Simulation summary

TASK predicts that an As dangling bond (backed by two Ga and one Al) with added NH2 near the interface of Al2O3 on As-terminated GaAs(001) (1.0 Å into the GaAs from interface 2, the lower As-terminated (001) face of GaAs against Al2O3) (remark: one site in one model; shallow levels aren't counted; a lower structure may be missing; the passivant also bonds to other atoms) has a stable charge from the valence band maximum to the conduction band minimum of GaAs of 0.00 e.
hybrid DFT (HSE06) predicts that Ga on Al's site next to Ge on Al's site in α-Al2O3 [R-3c] (charge 0, spin 1/2, about C3 symmetry, nucleus: O with 3 Al at 1.83 to 1.96 Å and 1 Ge at 1.97 Å, 1.97 Å from the atom with the most spin, mean of 3 alike) (remark: this charge is never the stable one) has a smallest-magnitude principal value of the ¹⁷O hyperfine tensor of -114 MHz, an intermediate-magnitude principal value of the ¹⁷O hyperfine tensor of -114 MHz, an oxygen-17 hyperfine interaction tensor eigenvalue farthest from zero of -174 MHz and an A_iso^core(¹⁷O) of 14.5 MHz.
r²SCAN+rVV10 predicts that initially bare Si(111), with adatoms and rest atoms (2×2), after adsorbing 1.3 F per nm² (1.53 nm² cell) (remark: from a provisional projection) has a mean ICOHP per F–Si bond, added F with 1 Si neighbours of -7.91 eV and an ICOBI-derived mean bond order of F–Si bonds formed by added F having 1 Si in the first coordination shell of 0.64.
RPBE//r²SCAN+rVV10 gives the removal of one surface atom as NH3(g) on rearranged form of amorphous Si3N4 with F and NH, after adsorbing 1.7 HF per nm² (1.16 nm² cell) (remark: not checked against measurements; a rebuilt layer, which a real surface needn't reach; an upper bound; one patch of a glass that a learned potential made) a removal energy at the easiest site found, with any ligands taken from the surface of 2.64 eV.
r²SCAN ΔSCF on r²SCAN+rVV10 geometries gives a surface O atom (bonded to 3 Ti, and to C of the adsorbate; 0.1 Å above the adsorbate-free surface's top heavy atom) beside reacted CF2 (turned into CHF2 (with H from the slab, on O)) on TiN(111) with a mixed O/OH termination (O:OH = 2:1) filling all sites of the next N layer (coverage 1.08 per nm²) (remark: its lab check passed, but had no case like this; an idealized termination; other products may be lower) a BE(O 1s) relative to the Fermi edge with single-line experimental calibration of 533.21 eV.
r²SCAN ΔSCF on r²SCAN+rVV10 geometries predicts that an O atom (bonded to C; one of 2 alike) of intact adsorbed dicobalt hexacarbonyl tert-butylacetylene on bare Mo(110) slab (coverage 0.65 per nm²) (remark: not checked against measurements; partly dissociated, with a bond stretched by over 18%; a charge-transfer final state, so the main line may lie higher) has a ΔEB(O 1s) + Φ(adsorbate-free surface), relative to gaseous Co2(CO)6(HC≡CtBu), O bonded to C of -2.25 eV and a final-state (screening) part of the O 1s shift (relative to O bonded to C in gaseous CCTBA, after adding the adsorbate-free surface's work function) of -2.04 eV.
hybrid DFT (HSE06) predicts that the vacancy–Hf complex (V_La–Hf_La) in hexagonal La2O3 (in its lowest form at each charge) (remark: not checked against measurements) has a charge-state transition level (0/2-) referenced to the VBM of 1.66 eV, a pressure coefficient of ε(0/-2) − EV of 1 meV/GPa and a pressure derivative of the (0/-2) level depth below the conduction-band minimum of 4 meV/GPa.
PBE0-D3(BJ) on r²SCAN+rVV10 geometries predicts that the reaction Zn-O + NH3 → Zn-NH2 + H-O of one molecule with one Zn-O bond in ZnSnO3 in the amorphous state (at one 2.1 Å bond picked as typical, with the attacked Zn bonded to 6 O, and the leaving O to 3 Zn and 1 Sn at angles of 89°, 107° and 148° to the bond) (remark: not checked against measurements; a learned potential made the glass; other bonds change too; the search is unsure in glasses with a metal; the energy may include a settling of the glass) has an encounter complex energy relative to the infinitely separated molecule and glass of 1.00 eV.
DFT (r2SCAN) predicts that an O atom (bonded to 1 In and 2 Ga; 3.58 Å from the defect) at interstitial H (charge +1; as a hydroxyl; nearest metals Ga at 2.4 Å, Ga at 2.5 Å, In at 2.6 Å, Ga at 2.7 Å and In at 3.0 Å) in amorphous In-Ga-Zn oxide (In:Ga:Zn = 1:2:1) (remark: such values missed their lab check; a learned potential made the glass) has a ¹⁷O quadrupole coupling C_Q (eQV_zz/h) of 5.63 MHz and an asymmetry parameter η of the electric field gradient tensor of 0.32.
LAK on r²SCAN geometries gives an H atom (neighbours In at 1.84 Å (which has 4 O), In at 2.10 Å (5 O); nearest O at 2.47 and 2.63 Å; H at 2.12 Å) at an O vacancy holding two H (charge 0; as two H on metals; the missing O was bonded to 3 In and 1 Zn; nearest metals Zn at 2.3 Å, In at 2.3 Å, In at 2.4 Å, In at 2.5 Å and In at 3.0 Å) in amorphous In-Ga-Zn-O (In:Ga:Zn = 1:3:6) (remark: such values missed their lab check, which had only other elements; a learned potential made the glass) a C_Q (e²qQ/h) of ²H of 0.042 MHz and an asymmetry parameter η of the electric field gradient tensor of 0.63.
r²SCAN+rVV10//rev-vdW-DF2 gives the reaction Hf(N(CH3)2)3Cp(g) + 1/2 Si2Cl6(g) → HfSi(s) + 4 C2H4(g) + 3 HCN(g) + 1/2 H2(g) + 3 HCl(g) (remark: this method missed its lab check, putting depositions too far uphill) a reaction energy from total electronic energies of 11.36 eV, a reaction free energy ΔG(T = 200 °C, pi = 1 bar for each gas) of 3.99 eV, a reaction free energy ΔG(T = 300 °C, pi = 1 bar for each gas) of 2.64 eV and a reaction free energy ΔG(T = 400 °C, pi = 1 bar for each gas) of 1.30 eV.
r²SCAN+rVV10 gives one NH3 molecule in amorphous GeS2 (at one cell's bottleneck, centred 2.67 Å from the nearest atom of the undisturbed glass, closest contact H to S 2.60 Å, at the transition state) (remark: a learned potential made the glass; one of the path's saddles is unconfirmed, so the barrier may be too low; a lower path may be missing) a 7th highest harmonic normal-mode frequency of the gas species with the glass network fixed of 260 cm⁻¹, a 8th highest harmonic normal-mode frequency of the gas species with the glass network fixed of 230 cm⁻¹, a 9th highest harmonic normal-mode frequency of the gas species with the glass network fixed of 190 cm⁻¹, a 10th highest harmonic normal-mode frequency of the gas species with the glass network fixed of 160 cm⁻¹ and a 11th highest harmonic normal-mode frequency of the gas species with the glass network fixed of 100 cm⁻¹.
r²SCAN with HSE06 band edges gives Re on the Cd site (Re_Cd) in hawleyite (CdS) (remark: spin-orbit coupling matters here, and is left out; less sure for a partly filled d or f shell) a charge-state transition level (2+/+) referenced to the VBM of 1.04 eV and a charge-state transition level (2+/+) under the CBM of 1.06 eV.
DFT (r2SCAN) predicts that an O atom (bonded to 3 Ga; 2.97 Å from the defect) at an O vacancy (charge 0; the missing O was bonded to 3 Ga; nearest metals Ga at 1.6 Å, Ga at 1.6 Å, Ga at 2.7 Å, Ga at 3.1 Å and Ga at 3.6 Å) in Ga2O3 in the amorphous state (remark: not checked against measurements; a learned potential made the glass; with the core hole its sign may differ) has an initial-state ΔBE(O 1s) vs. the O mean in the defect-free film of -0.14 eV and a ΔEB(O 1s, initial state) with respect to the same site in the defect-free cell of -0.05 eV.
ωB97M-V//ωB97X-D3(BJ) predicts that the gas-phase protolysis Ir(acac)(cod) + H2O2 → Ir(OOH)(cod) + Hacac (Hacac: acetylacetone (enol), acac: acetylacetonate, cod: 1,5-cyclooctadiene) (remark: this method missed its lab check on transition metals' reaction enthalpies; a species has a lower, rearranged form; a species is a high-lying singlet, not what would really form) has a 298 K reaction enthalpy of 112.6 kJ/mol, a reaction free energy ΔG at 100 °C and 1 bar of 101.7 kJ/mol, a reaction free energy ΔG at 200 °C and 1 bar of 98.4 kJ/mol, a reaction free energy ΔG at 300 °C and 1 bar of 95.1 kJ/mol and a reaction free energy ΔG at 400 °C and 1 bar of 91.8 kJ/mol.
HSE06 ΔSCF on r²SCAN+rVV10 geometries predicts that a C atom (in C10H10ClHf; bonded to H, 2 C and Hf; one of 10 alike) of reacted HfCp2Cl2 (split into C10H10ClHf (on O) and Cl (on Zr)) on OH-terminated m-ZrO2(-111) (4.5 bridging OH nm⁻²) (coverage 0.75 per nm²) (remark: not checked against measurements; other products may be lower) has a core-level C 1s binding-energy shift (relative to C bonded to H, 2 C and Hf in gaseous HfCp2Cl2) of -0.57 eV.
harmonic transition-state theory on optB88-vdW//rev-vdW-DF2 gives the reaction Al(C2H5)3* → Al(C2H5)2* + C2H5* on Al-terminated θ-CuAl2(001) precovered with 2.2 Me-amd per nm² (1.83 nm² cell, Me-amd: N,N'-dimethylacetamidinate) (remark: the same calculation in rev-vdW-DF2 missed its lab check on clean surfaces' barriers; the layer has a lower arrangement that the search missed; the barrier may be too high, as the path starts above the reactants' lowest state; the saddle has no imaginary mode on a rigid slab; the layer rearranges into a higher form than its reference, and a lower one may exist; may be too fast, as any rise to the separated fragments isn't counted) a log10 of the reactive sticking coefficient at 300 °C, neglecting site blocking by the layer of -0.7.
DFT (r2SCAN) gives a Ga atom (bonded to 5 O; 3.61 Å from the defect) at interstitial H (charge -1; as a hydroxyl; nearest metals Ga at 2.4 Å, In at 2.7 Å, In at 2.8 Å, Ga at 2.8 Å and In at 3.0 Å) in amorphous indium-gallium oxide (2:1 In:Ga) (remark: not checked against measurements; a learned potential made the glass; it may ionize in a larger cell; metals trap two of the electrons, and in HSE06 such forms are almost never as stable as charge +1; without the cell's charged background, about 0.2 eV higher per unit of positive charge; with the core hole its sign may differ) an initial-state ΔBE(Ga 1s) vs. the Ga mean in the defect-free film of -0.39 eV and a ΔEB(Ga 1s, initial state) with respect to the same site in the defect-free cell of -0.07 eV.
TASK on r²SCAN geometries gives ZnSe (F-43m) with Cl on 3.12% of the Se sites (6.9×10²⁰ cm⁻³) (periodic array of neutral dopants, at the undoped r2SCAN lattice, no spin-orbit coupling) (remark: the same calculation in HSE06 missed its lab check; the sampled k-points may miss some valleys) a Fermi level position with respect to the valence band edge (EF − Ev) of 3.776 eV, a blue shift of the absorption edge of 1.085 eV, an optical m* for n-type carriers of 0.420 m0 and an unscreened plasma frequency of 1.50 eV.
optB88-vdW//rev-vdW-DF2 gives the reaction Co(tmeda)Cl2* → Co(CH3N(CH2)CH2CH2N(CH3)CH3)Cl2* + H* on Si-terminated CoSi2(111) precovered with 6.1 Co per nm² (1.49 nm² cell, tmeda: tetramethylethylenediamine) (remark: the same calculation in rev-vdW-DF2 missed its lab check on clean surfaces' barriers; the barrier may be too high, as the path starts above the reactants' lowest state; the clean surface was searched harder than the layer; the clean surface's value is doubtful; it binds differently on the clean surface) a coverage-induced shift of the transition-state energy from its clean-surface value, both relative to the gas phase of -0.67 eV.
HSE06 on r²SCAN geometries gives an O atom (bonded to 1 Ga and 3 Zn; 3.50 Å from the defect) at interstitial H (charge -1; as H on metal; nearest metals Zn at 1.6 Å, In at 1.9 Å, Zn at 2.4 Å, Zn at 2.5 Å and Ga at 2.9 Å) in amorphous In-Ga-Zn oxide (In:Ga:Zn = 2:1:3) (remark: such values missed their lab check; a learned potential made the glass; usually not the lowest form at this charge) a ¹⁷O quadrupole coupling C_Q (eQV_zz/h) of 2.43 MHz.
DFT (r2SCAN) gives a Ga atom (bonded to 4 O at 1.82 to 1.96 Å) in amorphous indium-gallium oxide (1:2 In:Ga) (defect-free, quenched sample 6) (remark: such values missed their lab check; a learned potential made the glass; the sign means little, as η is near 1) a C_Q(⁷¹Ga) of 32.1 MHz and an asymmetry parameter η of the electric field gradient tensor of 0.98.
hybrid DFT (HSE06) gives C on O's site with added H near the interface of amorphous Al2O3 on β-Ga2O3(-201) (0.8 Å into the β-Ga2O3 from interface 1) (remark: one site in one model; the passivant doesn't stay bonded at the defect) a net spin moment of the cell at charge +2 of 1 μB and a highest Hirshfeld atomic spin density, on C, q = +2 of 0.48 μB.
rev-vdW-DF2//r²SCAN+rVV10 predicts that a neutral S atom on Si's site in clean Si(001)-2×1, with its top layer of Sb (2.36 nm² cell) (remark: r2SCAN+rVV10 missed its lab check; includes a rearrangement of the surface; may include the trapping of the dopant's carrier) has an E_seg, 9th → 3rd layer, between dimer rows (negative if favorable) of -0.06 eV and an E(layer 3, under a dimer row) − E(layer 9) of -0.18 eV.
HSE06 on r²SCAN geometries gives a Ga atom (bonded to 4 O; 3.73 Å from the defect) at an O vacancy holding two H (charge +2; as one H on metal and a hydroxyl; the missing O was bonded to 1 Ga and 3 Zn; nearest metals Zn at 1.7 Å, Zn at 2.0 Å, Zn at 2.9 Å, Ga at 3.0 Å and Zn at 3.1 Å) in amorphous gallium-zinc oxide (1:2 Ga:Zn) (remark: such values missed their lab check; a learned potential made the glass; includes a lasting rearrangement of the glass) a C_Q(⁷¹Ga) of -14.4 MHz.
rev-vdW-DF2 gives the surface reaction IrF6_ads → IrF5_ads + F_ads on Ir(211) with 3.7 × 10¹⁴ cm⁻² of preadsorbed Al (1.09 nm² cell) (remark: this method missed its lab check on clean surfaces' barriers; the surface itself rearranges; it may split as it lands) a forward barrier Ea,fwd, referenced to the adsorbed reactant of 0.02 eV.
DFT (r2SCAN) gives substitutional hydrogen on an oxygen site, H_O, in amorphous indium gallium magnesium oxide (In:Ga:Mg = 1:1:1) (mean over sites) (remark: a learned potential made the glass; not checked against measurements; the RPA puts such levels lower in energy; some of its traps are shallow in r2SCAN, and may ionise in a larger cell) a charge-state transition level (+/-) under the CBM of -0.47 eV and a +1/-1 defect level depth below the conduction band edge (positive = below EC), after any hop to a lower-energy site in each charge state of -0.59 eV.
TASK predicts that oxygen-vacancy–nitrogen complex near the interface of an amorphous Al2O3 film on amorphous InGaZnO4 (0.6 Å into the amorphous Al2O3 from interface 1) (remark: one site in one model; a metastable level in HSE06; the passivant doesn't stay bonded at the defect; the defect moves or rebonds away from this site; includes a wider rearrangement of the stack; its depth differs with its charge; the same calculation in HSE06 missed its lab check) has a (+4/+3) charge transition level above the VBM of amorphous InGaZnO4 of 1.88 eV.
DFT-LDA predicts that α-In2Se3-type In2SeTe2 QL, atomic order Se-In-Te-In-Te (bottom first) (the polar form is the one with its fourfold metal below, in a form that is polar, but stacked as AbBaC, on its own relaxed lattice) (remark: not checked against measurements; rough, as the gap is nearly or fully closed; the gap closes away from the polar form, so it's sensitive to the k-mesh) has a ΔE_tot w.r.t. the polar polymorph of 7.67 meV per 5-atom cell.
hybrid DFT (HSE06) predicts that the Y–Al complex (Y_Hf–Al_Hf) in ordered Hf0.5Zr0.5O2 [Pc] (polar orthorhombic phase, Hf and Zr in alternate (001) planes, charge -1, spin 1/2, about C1 symmetry, nucleus: O with 1 Al at 1.90 Å, 1 Zr at 2.33 Å and 1 Y at 2.56 Å, with the most spin) (remark: this charge is never the stable one) has a Fermi contact hyperfine coupling a_iso of ¹⁷O of -50.7 MHz, a ¹⁷O dipolar hyperfine coupling T (A∥ = a_iso + 2T) of -110 MHz, a ¹⁷O CQ of -11.8 MHz, a ηQ of 0.45, a Voronoi atomic spin population ρ of 0.721 electrons and a s contribution to the site's PAW-sphere spin magnetisation of 0.012 electrons.
LAK on r²SCAN geometries predicts that an O atom (bonded to 3 In and 1 Zn; 2.46 Å from the defect) at an O vacancy holding two H (charge 0; as two H on metals; the missing O was bonded to 1 In and 2 Ga; nearest metals Ga at 2.0 Å, Ga at 2.2 Å, In at 2.7 Å, In at 3.4 Å and In at 3.6 Å) in amorphous In-Ga-Zn oxide (In:Ga:Zn = 3:1:1) (remark: such values missed their lab check; a learned potential made the glass; the sign means little, as η is near 1) has a ¹⁷O quadrupole coupling C_Q (eQV_zz/h) of 2.57 MHz.
rev-vdW-DF2 predicts that H adatoms on Al/Cu-terminated η2-CuAl(001), axes b < c < a (1.23 nm² cell) (remark: not checked against measurements; the surface itself rearranges) has a ΔEf per adsorbate at 12.2 nm^-2 vs. H2(g), mean of 0.00 eV, a ΔEf per adsorbate at 14.6 nm^-2 vs. H2(g), mean of 0.00 eV, a ΔEf per adsorbate at 16.2 nm^-2 vs. H2(g), mean of 0.01 eV and a ΔEf per adsorbate at 20.3 nm^-2 vs. H2(g), mean of 0.06 eV.